Calculated properties

Calculations on the aqueous conversion of [Pb(NH2OH)(OH)(H2O)4]⁺ (distorted pentagonal pyramidal, singlet, ligand bound by 1 amine N, protonated at O on N) to [Pb(NH2OH)(OH)(H2O)2]⁺ (seesaw, singlet, ligand bound by 1 amine N, protonated at O on N) (balanced by liquid water; ligand, in any protonation state: hydroxylamine) with ωB97M-V/SMD//B3LYP-D4 with no outer waters (remark: not checked against measurements) yield a standard Gibbs free energy change at 25 °C of -24.3 kJ mol⁻¹.
Calculations on dissociative electron ionisation of an isolated SiH3SiH molecule into Si(SiH3)⁺, atomic hydrogen and 2 outgoing electrons with ωB97M-V//ωB97X-D3(BJ) (remark: not checked against measurements) yield a thermochemical threshold at 0 K of 10.72 eV.
With HSE06, we obtain for C on the O site in wurtzite ZnO (charge -1, spin 1/2, about C1 symmetry, nucleus: O with 4 Zn at 1.95 to 2.03 Å, 3.24 Å from the atom with the most spin, mean of 2 alike) a ¹⁷O A-tensor eigenvalue of smallest magnitude of -8.45 MHz, a ¹⁷O principal hyperfine coupling constant (middle by magnitude) of -8.65 MHz, an oxygen-17 hyperfine interaction tensor eigenvalue farthest from zero of -19.1 MHz and a core correction A1c to the ¹⁷O Fermi-contact hyperfine coupling of 2.67 MHz.
Calculations on strontium-doped HfO2 in the polar Pca2_1 phase, Sr on 3.12% of cation sites with compensating V_O on 1.56% of O sites ((111) film with εxx = εyy = +3% in the film plane, one quasirandom Hf31SrO63 supercell, monodomain, index 1 for the long axis, index 3 for the polarization direction relative to fluorite) with r2SCAN (remark: not checked against measurements) yield a second-order elastic constant C11 of 58 GPa, a second-order elastic constant C22 of 325 GPa, a second-order elastic constant C33 of 312 GPa, a second-order elastic constant C23 of 66 GPa, a second-order elastic constant C13 of -38 GPa and a second-order elastic constant C12 of 5 GPa.